formula & system & method & remark & shortest B-Ni distance from the solute [Å] & shortest B-Al distance from the solute [Å] & Bader charge of the B solute [e] & Voronoi volume of the B solute [Å³] \\
\hline
interstitial B at the coincidence interface of NiAl(110) with N-terminated wurtzite AlN(000$\bar{1}$) & optimal segregation site, A = 0.93 nm² per solute, coincidence lattice of 8:11 surface meshes, azimuthal rotation 12.4°, AlN strained by 3.7% and -2.7% & DFT-r2SCAN & an idealized interface, with no sites tried inside the AlN & 1.97 & 2.37 & -0.47 & 9.3 \\